Simulation summary

[r2SCAN with half a core hole] InGaZnO4 in a low-density amorphous state at 4.75 g/cm³, O atom (neighbours Ga at 1.84 Å (which has 4 O), In at 2.12 Å (5 O), In at 2.12 Å (5 O)), sample 5, generated by quenching, no defect introduced, smeared by 1 eV, energy axis anchored to the peak position measured for ZnO (remark: such values missed their lab check; a learned potential made the glass): leading-edge position of the O K-edge XAS at σ_abs = 0.25 Mb = 531.93 eV, centroid energy of the O K-edge absorption spectrum between 528 and 548 eV = 538.58 eV, photon energy at the only peak of the oxygen K-edge X-ray absorption spectrum = 536.4 eV